DFT results

formula  symmetry  system  method  result
NbVO5  Pnma  (011) surface  r2SCAN meta-GGA  surface energy γ 0.5 J m-2
η-Hf3N2  R-3m  (01-15) surface  r2SCAN meta-GGA  r2SCAN molecular adsorption energy of N₂ -3.31 eV